{"formula": "Ag2In3Sn4", "sg": "C2/m", "xc": "r2SCAN meta-GGA", "theoretical band gap [eV]": 0.00}